Simulation summary

r2SCAN+rVV10 run on Y4CAs [C2/c] finished: net moment = 0.0 μB/atom
r2SCAN+rVV10 run on GeNbSe4 [P21] finished: net moment = 0.0 μB/atom